Calculated properties

NbSnS4 (No. 10), neutral interstitial Sn (Sn(i)), vs. pure elements, 24 atoms/cell / r2SCAN+D3(BJ)-ATM / formation energy: 0.0 eV
Ga2AlSb3(11-20) surface (No. 156), 6.6 Å thick / PET-MAD-S 1.6 (machine-learned potential) / surface energy: 0.6 J/m²